Calculated properties

Ag₂Rh₃ (R3̄m) was studied in r²SCAN, where its atomic volume equals 15 Å^3/atom.

Pb₂Ge₃HgTe₆ (C2/m) was studied in PET-OMAD-S (machine-learned potential), where its formation energy per atom equals -0.2 eV atom⁻¹.

Within PBEsol, ordered TaGa₀.₇₅Al₀.₂₅ (Pmm2) (+1.5% [001] uniaxial strain) is found to have a calculated band gap of 0.0 eV.

PdMn₃Nb₂ (P6₃/mmc) was studied in PET-OMat-S (machine-learned potential), where its atomic volume equals 14 Å^3/atom.